According to the study of doping limits (r²SCAN+rVV10, against HSE06's band edges), Cd4Te3S [Pmm2] has a n-type doping limit below the conduction-band bottom of -0.49 eV and a p-type doping limit above the valence-band top of -0.22 eV.
At the the study of doping limits (r²SCAN+rVV10, against HSE06's band edges) level, CsLa₂SbS₂ [P3̄m1, No. 164] shows a n-type doping limit below the conduction-band bottom of -0.62 eV.
At the the study of doping limits (r²SCAN, against HSE06's band edges) level, KBiO₃ [Cmcm, No. 63] shows a n-type doping limit below the conduction-band bottom of -0.21 eV.
At the the study of doping limits (r²SCAN, against HSE06's band edges) level, SrMgSi [Pnma, No. 62] shows a n-type doping limit below the conduction-band bottom of -0.59 eV, a p-type doping limit above the valence-band top of -0.65 eV and a lower doping limit of -0.65 eV.
At the the study of doping limits (r²SCAN, against HSE06's band edges) level, Cd₂TeS [I4̄2d, No. 122] shows a n-type doping limit below the conduction-band bottom of -0.69 eV and a p-type doping limit above the valence-band top of -0.15 eV.
According to the study of doping limits (r²SCAN+rVV10, against HSE06's band edges), CuHgInTe₃ [Cm, No. 8] has a n-type doping limit below the conduction-band bottom of 0.13 eV, a p-type doping limit above the valence-band top of -0.05 eV and a lower doping limit of -0.05 eV.
At the the study of doping limits (r²SCAN+rVV10, against HSE06's band edges) level, elpasolite Cs₂NaSbCl₆ shows a n-type doping limit below the conduction-band bottom of 2.08 eV.
At the the study of doping limits (r²SCAN+rVV10, against HSE06's band edges) level, Rb₂AsP₂ [Fmmm, No. 69] shows a n-type doping limit below the conduction-band bottom of -0.29 eV and a p-type doping limit above the valence-band top of -0.62 eV.
According to the study of doping limits (r²SCAN+rVV10, against HSE06's band edges), Cu₂CdSnTe₃S [Cm, No. 8] has a n-type doping limit below the conduction-band bottom of 0.28 eV and a p-type doping limit above the valence-band top of -0.04 eV.
According to the study of doping limits (r²SCAN, against HSE06's band edges), NbO(PO₄) [Pna2₁, No. 33] has a n-type doping limit below the conduction-band bottom of -0.88 eV.
At the the study of doping limits (r²SCAN, against HSE06's band edges) level, Ca₃Cu₄WO₈ [R3̄m, No. 166] shows a n-type doping limit below the conduction-band bottom of 1.05 eV.
At the the study of doping limits (r²SCAN, against HSE06's band edges) level, CuGaOS [P2₁/c, No. 14] shows a n-type doping limit below the conduction-band bottom of 0.51 eV and a p-type doping limit above the valence-band top of -0.21 eV.
At the the study of doping limits (r²SCAN, against HSE06's band edges) level, SrZnPF [P4/nmm, No. 129] shows a n-type doping limit below the conduction-band bottom of 0.19 eV.
According to the study of doping limits (r²SCAN+rVV10, against HSE06's band edges), InGa₂Se₃ [P3̄1m, No. 162] has a n-type doping limit below the conduction-band bottom of -0.11 eV.
At the the study of doping limits (r²SCAN, against HSE06's band edges) level, Ga₈SbAs₇ [Pmm2, No. 25] shows a n-type doping limit below the conduction-band bottom of -0.34 eV and a p-type doping limit above the valence-band top of -1.04 eV.
According to the study of doping limits (r²SCAN+rVV10, against HSE06's band edges), BaZnS₂ [C2/c, No. 15] has a n-type doping limit below the conduction-band bottom of 0.89 eV.
At the the study of doping limits (r²SCAN, against HSE06's band edges) level, Ga2SbP [I-42d] shows a n-type doping limit below the conduction-band bottom of 0.08 eV and a p-type doping limit above the valence-band top of -0.76 eV.
At the the study of doping limits (r²SCAN+rVV10, against HSE06's band edges) level, RbGaGe₄Se₁₀ [P1̄, No. 2] shows a n-type doping limit below the conduction-band bottom of 0.54 eV, a p-type doping limit above the valence-band top of 0.74 eV and a lower doping limit of 0.54 eV.
At the the study of doping limits (r²SCAN+rVV10, against HSE06's band edges) level, Ge4Se3S [Pm] shows a n-type doping limit below the conduction-band bottom of 0.58 eV and a p-type doping limit above the valence-band top of -0.37 eV.
According to the study of doping limits (r²SCAN, against HSE06's band edges), Sr₄Zr₃Ti₃O₁₆ [C2, No. 5] has a n-type doping limit below the conduction-band bottom of -0.49 eV.
At the the study of doping limits (r²SCAN+rVV10, against HSE06's band edges) level, Cu₂CdSnTe₂S₂ [Fmm2, No. 42] shows a n-type doping limit below the conduction-band bottom of 0.16 eV and a p-type doping limit above the valence-band top of -0.11 eV.
According to the study of doping limits (r²SCAN, against HSE06's band edges), CuAlO2 [P41212] has a n-type doping limit below the conduction-band bottom of 1.81 eV and a p-type doping limit above the valence-band top of -0.08 eV.
At the the study of doping limits (r²SCAN, against HSE06's band edges) level, Cu2HgSnTeS3 [Cm] shows a n-type doping limit below the conduction-band bottom of -0.19 eV and a p-type doping limit above the valence-band top of 0.03 eV.
At the the study of doping limits (r²SCAN+rVV10, against HSE06's band edges) level, Li2LuYTe4 [P2/m] shows a n-type doping limit below the conduction-band bottom of -0.60 eV.